Sr$_{2}$Sc$_{2}$O$_{5}$ in C2/m, #12 was studied in DFT (PBEsol), where its conduction-band effective mass equals 0.89 m_e.
Within HISS, a sheet of BiSBr in P21/m (2 layers) is found to have a conduction-band effective mass of 0.28 m_e.
In$_{5}$P$_{3}$As$_{2}$ in C2, #5 was studied in EV93, where its conduction-band effective mass equals 0.06 m_e.
Within r2SCAN+rVV10, an isolated sheet of CrPS$_{3}$Te in C2/m, #12 (2-layer slab) is found to have a conduction-band effective mass of 0.42 m_e.
An isolated sheet of Ge$_{2}$SnF$_{8}$ in C2/m, #12 (1L) was studied in r2SCAN+rVV10+SOC, where its conduction-band effective mass equals 0.70 m_e.
Within r2SCAN+D3(BJ), an isolated sheet of Zr$_{3}$S$_{2}$Se$_{4}$ in C2/m, #12 (1L) (remark: doubtful) is found to have a conduction-band effective mass of 0.47 m_e.
Ag$_{2}$CdSiS$_{2}$Te$_{2}$ in Fmm2, #42 was studied in r2SCAN meta-GGA, where its conduction-band effective mass equals 0.15 m_e.
Within r2SCAN meta-GGA, ZnHgSeTe in C2, #5 is found to have a conduction-band effective mass of 0.04 m_e.
Within r2SCAN meta-GGA, In6PAs5 in R3 (remark: doubtful: the gap is so narrow that the bands may be inverted) is found to have a conduction-band effective mass of 0.02 m_e.
Within r2SCAN meta-GGA, SnGeTe$_{2}$S$_{2}$ in C2, #5 is found to have a conduction-band effective mass of 0.39 m_e.
Mg2Cd2TeS3 in Cm was studied in GLLB-SC, where its conduction-band effective mass equals 0.24 m_e.
An isolated sheet of uranium difluoride dioxide (UO$_{2}$F$_{2}$) in R$\bar{3}$m, #166 (1L) was studied in HSE06+D3(BJ) (remark: doubtful), where its conduction-band effective mass equals 5.13 m_e.